DFT results

Crystal & Space group & Case & Theory & Remark & Result \\
\hline
AsCa2MgSb & Cmc21 & Ca-site Sc (9-fold site), substitution level 1/12 & optB88-vdW & doubtful: it includes the strain energy of another functional's geometry & substitution energy E_sub 1.12 eV \\
α-AgVO3 & C2/c & (001) surface, 7.9 Å film & HSE06 & - & computed minimum direct energy gap 3.212 eV \\